Calculated properties

We ran r²SCAN+rVV10 on the reaction O-H* + Ru(chd)(CO)3 → O-Ru(CO)3(chd·H)* (Ru(chd)(CO)3 = tricarbonyl(1,3-cyclohexadiene)ruthenium) at a full inhibitor layer of (dimethylamino)trimethylsilane (bound by SiMe3(NMe2) + H* → SiC3H9* + C2H7N; 0.7 per nm²) on methylated amorphous SiO₂ with 2.8 × 10¹⁴ Si-CH₃/cm² and 1.4 × 10¹⁴ OH/cm² (SiOCH model) (1.45 nm² surface unit cell) (remark: not checked against measurements; from a constrained structure, not a true saddle; one patch of a glass that a learned potential made; the slab may have a lower form) and found that its transition-state level, with the zero of energy at the separated reactants is 3.38 eV, its reaction barrier from the adsorbed state is 4.02 eV and its shift of the transition-state energy by the inhibitor, inhibited less uninhibited surface, each at its best site is 2.77 eV.